Within RPBE ΔSCF on r²SCAN+rVV10 geometries, a surface Ru atom (bonded to O and 9 Ru, and to Cl of the adsorbate; 1.1 Å below the adsorbate-free surface's top heavy atom; one of 2 alike) beside reacted MoO2Cl2 (split into ClMoO2 (on O and Ru) and Cl (on Ru)) on (2×2)-O/Ru(0001) (0.25 ML, hcp hollow) (adsorption density 0.99 nm⁻²) (remark: its lab check passed, but had no case like this; other products may be lower) is found to have a core-level Ru 3d5/2 binding energy (from the Fermi level, calibrated to one measured line) of 280.14 eV and a core-level Ru 3d5/2 binding-energy shift (relative to the substrate's own line) of 0.14 eV.